[r²SCAN] In_Hf near the a-HfO₂/a-InGaZnO₄ interface, 1.5 Å into the amorphous HfO2 from interface 1, at a site bonded to 6 O (remark: one site in one model; a metastable level in HSE06; includes a wider rearrangement of the stack; involves a charge at which the stack's own anions bond to each other; not converged with the cell's size; the same calculation in HSE06 missed its lab check): (+1/0) charge transition level above the VBM of amorphous InGaZnO₄ = 1.01 eV